DFT results

When 3R-AgScO2 is calculated with HSE06, the net magnetic moment μ is 0.00 Bohr magnetons per atom.
When AgCu2AsS4 (space group I-4) is calculated with HSE06+D3, the net magnetic moment μ is 0.00 Bohr magnetons per atom.
When Ca2BN2H (space group P2_1/m, monoclinic) is calculated with r2SCAN, the net magnetic moment μ is 0.00 Bohr magnetons per atom.
We ran r²SCAN+U on Co35BO36 (space group Pm) (remark: the magnetic order is undecided) and found that its net magnetic moment μ is 0.00 Bohr magnetons per atom.
When HfPt5Al (space group P4/mmm) is calculated with r2SCAN, the net magnetic moment μ is 0.00 Bohr magnetons per atom.
We ran r2SCAN on SrCa2O3 (strontium calcium oxide) (space group P-3m1, trigonal) and found that its net magnetic moment μ is 0.00 Bohr magnetons per atom.
We ran r²SCAN+rVV10 on CsPt4Cd2In5 intermetallic (space group P4/nmm, tetragonal) and found that its net magnetic moment μ is 0.00 Bohr magnetons per atom.
We ran r2SCAN on HoRh2P2 (holmium rhodium phosphide) (space group P4/nmm, tetragonal) (remark: 4f moments left out) and found that its net magnetic moment μ is 0.00 Bohr magnetons per atom.
When ThMo2 (space group Fd-3m) is calculated with PBEsol, the net magnetic moment μ is 0.00 Bohr magnetons per atom.
When Sr15Ti16SnO48 (space group I4mm) is calculated with r2SCAN, the net magnetic moment μ is 0.00 Bohr magnetons per atom.
When Sc5SiSe5 (space group C2/m) is calculated with r²SCAN+rVV10, the net magnetic moment μ is 0.00 Bohr magnetons per atom.
When ScPdAl intermetallic (space group Pnma, orthorhombic) is calculated with r2SCAN, the net magnetic moment μ is 0.00 Bohr magnetons per atom.
We ran r2SCAN on Heusler ScCu2In and found that its net magnetic moment μ is 0.00 Bohr magnetons per atom.
We ran r²SCAN+rVV10 on V3F14 (vanadium fluoride) (space group I4/m, tetragonal) and found that its net magnetic moment μ is 0.00 Bohr magnetons per atom.
We ran r²SCAN+U on Ca3Fe12Ti16GeO48 (space group Cm, monoclinic) (remark: the magnetic order is undecided) and found that its net magnetic moment μ is 0.60 Bohr magnetons per atom.
We ran r²SCAN+rVV10 on Ga2S3 (gallium sulfide) (space group P-3m1, trigonal) and found that its net magnetic moment μ is 0.00 Bohr magnetons per atom.
We ran r²SCAN+rVV10 on Li2TlZn4AlS8 (space group P-42m, tetragonal) and found that its net magnetic moment μ is 0.00 Bohr magnetons per atom.
When V3Ni9Cu2Zn2 intermetallic (space group P2_1/m, monoclinic) is calculated with r2SCAN (remark: the magnetic order is undecided), the net magnetic moment μ is 0.00 Bohr magnetons per atom.
We ran PBEsol on Sc6Hg2B10Bi (space group P3m1, trigonal) and found that its net magnetic moment μ is 0.00 Bohr magnetons per atom.
We ran r2SCAN on Ti3Cu2Ga intermetallic (space group Fd-3m, cubic) and found that its net magnetic moment μ is 0.49 Bohr magnetons per atom.
We ran r²SCAN+U on Ca11AgCo8Ge12O48 (space group C2, monoclinic) (remark: the magnetic order is undecided) and found that its net magnetic moment μ is 0.01 Bohr magnetons per atom.
When GdPSe (space group Pnma, orthorhombic) is calculated with r2SCAN, the net magnetic moment μ is 0.00 Bohr magnetons per atom.
We ran r²SCAN+rVV10 on KLiAgSbS4 (space group P-421m) and found that its net magnetic moment μ is 0.00 Bohr magnetons per atom.
When ScHfVAl3 intermetallic (space group R3m, rhombohedral) is calculated with r2SCAN, the net magnetic moment μ is 0.00 Bohr magnetons per atom.